Computed values

compound & space group & case & method & interatomic distance d_Al–O from the defect Al, averaged over 4 adjacent O atoms [Å] \\
\hline
hexagonal La2O3 & P-3m1 & Al on La's site next to a vacancy of O, charge +1, at a 6-fold site of O, C1 but nearly Cs symmetry & PBEsol at r²SCAN's lattice & 1.815 \\